[r2SCAN] MgAu5 (C2/m): 5d-projected electron count per Au site in the occupied bands = 9.8, DOS-weighted average of E − EF over occupied Au 5d states = -4.59 eV